Computed values

| crystal | symmetry | system | functional | remark | result | experiment |
|---|---|---|---|---|---|---|
| orthorhombic Ba2ZnBiSb | Ima2 | - | DFT-LDA | doubtful: the gap is so narrow that the bands may be inverted | mh* (harmonic average over directions) 0.206 m₀ | - |
| rhombohedral Mg2PI | R3m | - | DFT-LDA | doubtful | mh* (harmonic average over directions) 0.413 m₀ | - |
| SnGeS2 | Pmn21 | - | GLLB-SC | - | mh* (harmonic average over directions) 0.362 m₀ | - |
| rhombohedral LaYAl2O6 | R32 | - | DFT-LDA | doubtful | mh* (harmonic average over directions) 0.980 m₀ | - |
| hexagonal silicon carbide | P-6m2 | +1.2% biaxial strain in the (0001) plane | DFT-LDA | - | mh* (harmonic average over directions) 0.670 m₀; strain energy per atom 8.543 meV/atom; average in-plane stress (σxx + σyy)/2 (tensile > 0) 8.323 GPa | unstrained SiC (4H, P63mc): hole mass 1 m_e (density-of-states) |
| wurtzite boron phosphide | P63mc | - | r²SCAN | - | mh* (harmonic average over directions) 0.343 m₀ | - |
| tetragonal HfZrTi2O8 | P422 | -1.5% uniaxial strain along [110] | SCAN | doubtful | mh* (harmonic average over directions) 1.842 m₀ | - |
| monoclinic Cd2HgF6 | C2/m | - | DFT-LDA | doubtful | mh* (harmonic average over directions) 5.138 m₀ | - |
| orthorhombic HfZr2TiO8 | C222 | -3% biaxial strain in the (001) plane, other dimensions held | GGA-PBE | doubtful | mh* (harmonic average over directions) 2.453 m₀ | - |
| cubic potassium hexabromostannate | - | - | GLLB-SC | doubtful | mh* (harmonic average over directions) 1.259 m₀ | - |
| orthorhombic Sr2ZrTiO6 | Pmm2 | at 6 GPa | WC | doubtful | mh* (harmonic average over directions) 1.293 m₀ | - |
| orthorhombic BaSrZn2O2S2 | Amm2 | -0.75% biaxial strain in the (001) plane | GGA-PBEsol | - | mh* (harmonic average over directions) 0.636 m₀; strain energy per atom 0.857 meV/atom; average in-plane stress (σxx + σyy)/2 (tensile > 0) -1.035 GPa | - |